Computed values

Calculations on the (Fe_Ga–Li_Ga) defect complex in GaN (charge -1, spin 3, about Cs symmetry, nucleus: Li with 3 N at 1.96 to 2.00 Å, part of the defect, 3.21 Å from the atom with the most spin) with HSE06 hybrid DFT (remark: a state with opposed spins is lower; not HSE06's ground state) yield a smallest-magnitude principal value of the ⁷Li hyperfine tensor of 0.08 MHz, an A(⁷Li) principal value (middle in magnitude) of 1.14 MHz and a ⁷Li A-tensor eigenvalue with the largest absolute value of -1.40 MHz.